r2SCAN meta-GGA gives α-Ta2C (space group P-3m1) a mean ε2 of the transitions between bands from 800 to 2500 nm of 34.0, a mean absorption of a small sphere in water from 700 to 1350 nm of 5.1 μm² per μm³ and a mean absorption of a small sphere in water from 400 to 700 nm of 12.8 μm² per μm³.
r2SCAN meta-GGA gives tetragonal SnPr4Te3 (space group I4/mmm, no. 139) a mean ε2 of the transitions between bands from 800 to 2500 nm of 6.6, a mean absorption of a small sphere in water from 700 to 1350 nm of 13.1 μm² per μm³ and a mean absorption of a small sphere in water from 400 to 700 nm of 17.9 μm² per μm³.
r2SCAN meta-GGA gives rhombohedral Pd2Rh7Pr3 (space group R-3m, no. 166) a mean ε2 of the transitions between bands from 800 to 2500 nm of 58.6, a mean absorption of a small sphere in water from 700 to 1350 nm of 3.5 μm² per μm³ and a mean absorption of a small sphere in water from 400 to 700 nm of 12.9 μm² per μm³.
r2SCAN meta-GGA predicts that 1T-zirconium ditelluride (space group P-3m1, no. 164) has a mean ε2 of the transitions between bands from 800 to 2500 nm of 16.5, a mean absorption of a small sphere in water from 700 to 1350 nm of 4.7 μm² per μm³ and a mean absorption of a small sphere in water from 400 to 700 nm of 18.4 μm² per μm³.
r2SCAN meta-GGA predicts that rhombohedral GaZn3Sc4 (space group R-3m, no. 166) has a mean ε2 of the transitions between bands from 800 to 2500 nm of 12.7, a mean absorption of a small sphere in water from 700 to 1350 nm of 4.5 μm² per μm³ and a mean absorption of a small sphere in water from 400 to 700 nm of 15.3 μm² per μm³.
r2SCAN meta-GGA gives cubic W3ZrN4 (space group Pm-3m, no. 221) a mean ε2 of the transitions between bands from 800 to 2500 nm of 67.2, a mean absorption of a small sphere in water from 700 to 1350 nm of 1.01 μm² per μm³ and a mean absorption of a small sphere in water from 400 to 700 nm of 15.7 μm² per μm³.
r2SCAN meta-GGA predicts that tetragonal SnPd5Te2 (space group I4/mmm, no. 139) has a mean ε2 of the transitions between bands from 800 to 2500 nm of 32.7, a mean absorption of a small sphere in water from 700 to 1350 nm of 4.0 μm² per μm³ and a mean absorption of a small sphere in water from 400 to 700 nm of 18.2 μm² per μm³.
r2SCAN meta-GGA gives orthorhombic SnNbTi2 (space group Cmcm, no. 63) a mean ε2 of the transitions between bands from 800 to 2500 nm of 38.1, a mean absorption of a small sphere in water from 700 to 1350 nm of 4.9 μm² per μm³ and a mean absorption of a small sphere in water from 400 to 700 nm of 12.7 μm² per μm³.